Computed values

We ran PBE0-D3(BJ)/SMD//B3LYP-D4 on the aqueous cleavage of the Zr-O bond of ZrF3-OSi(OH)3 (a cluster model of a silicate of Zr) by F⁻ (3 further explicit waters, etchant at 1 mol/L, a path on which the metal first binds the new group) (remark: this method missed its lab check; no saddle was found, so a constrained structure stands in for it; includes the metal's uptake of water; the metal may hold too few waters; forms with a further bridge, which can be much lower, were left out) and found that its free energy at 25 °C of the third activated complex (cleavage of the Zr-O bond) with the separated reactants taken as zero is -51.0 kJ/mol.
When H2O2-mediated Hf–O bond scission in the HfO2 model cluster HfF3-OHf(OH)3 in water without cleavage of the etchant's O–O bond (explicit solvation by 3 further H2O, 1 mol dm⁻³ etchant, mechanism in which the metal first coordinates the new ligand) is calculated with LC-ωPBE-D3(BJ)/SMD//B3LYP-D4 (remark: this method missed its lab check; in ωB97M-V/SMD it lies below a neighboring minimum, so is no barrier from that side; includes the metal's uptake of water; the metal may hold too few waters; forms with a further bridge, which can be much lower, were left out), the G(TS3, H transfer) − G(isolated reactants) at 25 °C is -130.6 kJ/mol.
We ran ωB97M-V/SMD//B3LYP-D4 on OH⁻-mediated scission of the Si–As bond in SiF3–AsH2 in water (Si:As cluster model) (extra explicit waters: 3, etchant: 1 M, mechanism: associative) (remark: this method missed its lab check; in ωB97M-V/SMD it lies below a neighboring minimum, so is no barrier from that side) and found that its G(TS3, H transfer) − G(isolated reactants) at 25 °C is -28.6 kJ/mol and its Gibbs free energy of the fourth transition state (H transfer) relative to the separated reactants at 25 °C is -20.9 kJ/mol.
We ran ωB97M-V/SMD//B3LYP-D4 on the aqueous cleavage of the Si-P bond of SiH2(OH)-PH2 (a cluster model of phosphorus-doped silicon) by water (helped by H3PO4) (extra explicit waters: 3, etchant: 1 M, mechanism: associative) (remark: this method missed its lab check; in ωB97M-V/SMD it lies below a neighboring minimum, so is no barrier from that side) and found that its ΔG(separated reactants → TS3, 25 °C) for Si–P cleavage coupled with 4 H transfers is 31.5 kJ/mol.
When Si–N bond cleavage by F⁻ in the silicon nitride cluster model Si(NH2)3-NH2 in aqueous solution (extra explicit waters: 4, etchant: 1 M, mechanism: associative) is calculated with ωB97M-V/C-PCM//B3LYP-D4 (remark: this method missed its lab check), the free energy at 25 °C of the third activated complex (cleavage of the Si-N bond) with the separated reactants taken as zero is 58.1 kJ/mol and the free energy of the product complex with respect to the isolated reactants at 25 °C is -4.5 kJ/mol.
We ran r2SCAN-D4/SMD//B3LYP-D4 on the reaction of H3PO4 with Ge(OH)F2–OSiH3 (model compound for oxidized SiGe) that cleaves the Ge–O linkage in aqueous solution (extra explicit waters: 3, etchant: 1 M, mechanism: associative) (remark: this method missed its lab check; in ωB97M-V/SMD it lies below a neighboring minimum, so is no barrier from that side) and found that its G(TS3, H transfer) − G(isolated reactants) at 25 °C is -27.8 kJ/mol and its Gibbs free energy of the fourth transition state (H transfer) relative to the separated reactants at 25 °C is -14.1 kJ/mol.
When the oxidation of the Ge–Si bond in the SiGe cluster model Ge(OH)3-SiH3 by HO2⁻ in water (3 extra explicit H2O, [etchant] = 1 M, multistep oxidation pathway) is calculated with LC-ωPBE-D3(BJ)/SMD//B3LYP-D4 (remark: this method missed its lab check), the free energy of transition state 3 relative to the isolated reactants, Ge-O bond forming as the O-O bond breaks, 25 °C is 38.0 kJ/mol.
We ran PBE0-D3(BJ)/SMD//B3LYP-D4 on H3O⁺-assisted cleavage of the Si–Ge bond by HF in water for the SiH(OH)2-GeH3 cluster model of SiGe (associative reaction path, 1 M etchant as a preformed complex, 3 added explicit waters) (remark: this method missed its lab check; in ωB97M-V/SMD it lies below a neighboring minimum, so is no barrier from that side) and found that its free energy of the third transition state (2 hydrogen transfers) relative to the isolated reactants at 25 °C is 52.8 kJ/mol.
We ran LC-ωPBE-D3(BJ)/SMD//B3LYP-D4 on Si-Si bond cleavage in SiF3-SiH2PH2 by OH⁻ in aqueous solution (P-doped Si cluster model) (extra explicit waters: 3, etchant: 1 M, mechanism: associative) (remark: this method missed its lab check; in ωB97M-V/SMD it lies below a neighboring minimum, so is no barrier from that side) and found that its free energy of the third transition state (2 hydrogen transfers) relative to the isolated reactants at 25 °C is 4.9 kJ/mol.
When the wet-etch step in which aqueous F⁻ together with NH4⁺ breaks the Si-Ge bond of SiH2(GeH3)-GeH3 (cluster model for SiGe) (associative reaction path, 1 M etchant as a preformed complex, 3 added explicit waters) is calculated with PBE0-D3(BJ)/SMD//B3LYP-D4 (remark: this method missed its lab check; no saddle was found, so a constrained structure stands in for it), the ΔG(TS3, Si–O formation) vs. separated reactants at 25 °C is 86.8 kJ/mol.
We ran PBE0-D3(BJ)/SMD//B3LYP-D4 on aqueous-phase scission of the gallium–phosphorus bond in GaCl2(H2O)-PH2 (a molecular model for GaP) by H3PO4 (explicit solvation by 3 further H2O, 1 mol dm⁻³ etchant, mechanism in which the metal first coordinates the new ligand) (remark: this method missed its lab check; in ωB97M-V/SMD it lies below a neighboring minimum, so is no barrier from that side; includes the metal's uptake of water; the metal may hold too few waters) and found that its free energy at 25 °C of the third activated complex (cleavage of the Ga-P bond) with the separated reactants taken as zero is -1.8 kJ/mol.
When the aqueous cleavage of the Si-O bond of Si(OSiH3)2F-OSiH3 (a cluster model of SiO2) by acid hydrolysis with H3O⁺ (3 further explicit waters, etchant at 1 mol/L, associative path) is calculated with ωB97M-V/SMD//B3LYP-D4 (remark: this method missed its lab check; in ωB97M-V/SMD it lies below a neighboring minimum, so is no barrier from that side; probably too high, as the hydronium must stay beside the bond), the free energy at 25 °C of the third activated complex (cleavage of the Si-O bond) with the separated reactants taken as zero is 79.2 kJ/mol.
When the aqueous cleavage of the Si-N bond of Si(NH2)(OH)2-N(SiH3)2 (a cluster model of silicon nitride) by water (helped by NH3) (3 further explicit waters, etchant at 1 mol/L, associative path) is calculated with r2SCAN-D4/SMD//B3LYP-D4 (remark: this method missed its lab check; in ωB97M-V/SMD it lies below a neighboring minimum, so is no barrier from that side), the G(TS3, H transfer) − G(isolated reactants) at 25 °C is 39.1 kJ/mol and the free-energy change at 25 °C on going from the separated reactants to the fourth transition state (in which Si–N breaks and H is transferred) is 42.1 kJ/mol.
We ran PBE0-D3(BJ)/SMD//B3LYP-D4 on the aqueous reaction of HF with the Si model cluster SiF3-SiF3 that cleaves its Si–Si bond (extra explicit waters: 3, etchant: 1 M, mechanism: associative) (remark: this method missed its lab check; in ωB97M-V/SMD it lies below a neighboring minimum, so is no barrier from that side) and found that its third transition-state free energy at 25 °C for silicon–oxygen bond formation with hydrogen transfer, referenced to infinitely separated reactants is 22.4 kJ/mol.
We ran r2SCAN-D4/SMD//B3LYP-D4 on aqueous-phase scission of the silicon–oxygen bond in Si(OSiH3)(OH)2-OSiH3 (a molecular model for SiO2) by H3PO4 (extra explicit waters: 2, etchant: 1 M, mechanism: associative) (remark: this method missed its lab check; in ωB97M-V/SMD it lies below a neighboring minimum, so is no barrier from that side) and found that its free energy at 25 °C of the third activated complex (cleavage of the Si-O bond) with the separated reactants taken as zero is 59.0 kJ/mol.
When the aqueous cleavage of the Ti-N bond of Ti(OH)3-NHTi(OH)3 (a cluster model of the oxidised surface of a nitride of Ti) by HF2⁻ with NH4⁺ (3 extra explicit H2O, [preassociated etchant] = 1 M, via initial coordination of the entering group to the metal) is calculated with ωB97M-V/C-PCM//B3LYP-D4 (remark: this method missed its lab check; no saddle was found, so a constrained structure stands in for it; includes the metal's uptake of water; the metal may hold too few waters; forms with a further bridge, which can be much lower, were left out), the free energy at 25 °C of the third activated complex (cleavage of the Ti-N bond) with the separated reactants taken as zero is -74.3 kJ/mol.
We ran LC-ωPBE-D3(BJ)/SMD//B3LYP-D4 on the oxidation of the Ge–Si bond in Ge(OH)3-SiH3 (a cluster model of SiGe) by aqueous H2O2 in the presence of HF (stepwise oxidation by 1 molar preassociated etchant with 3 added explicit waters) (remark: this method missed its lab check; in ωB97M-V/SMD it lies below a neighboring minimum, so is no barrier from that side) and found that its free energy of the third transition state (2 hydrogen transfers) relative to the isolated reactants at 25 °C is 25.6 kJ/mol.